DFT results

r²SCAN predicts that Ti solute atom at the [001] symmetric tilt Σ5 (210) grain boundary in face-centred cubic Rh (X_Rh substitutional at the GB, distance to GB plane 1.2 Å, one X atom per 0.81 nm²) (remark: this method missed its lab check) has a segregation energy relative to a substitutional site in bulk Rh (negative = favorable segregation) of -0.05 eV.
RPBE gives Mo at the coincidence interface of Rh(111) with O-terminated α-quartz SiO2(0001) (one solute atom per 0.81 nm², matched at 13:4 surface cells, rotated by 13.9°, SiO2 strained by -1.5% and -1.5%) (remark: not checked against measurements; an idealized interface, with no sites tried inside the SiO2) a ΔE$_{seg}$ for the most stable segregation site, bulk Rh substitutional reference (negative = attractive) of -1.00 eV.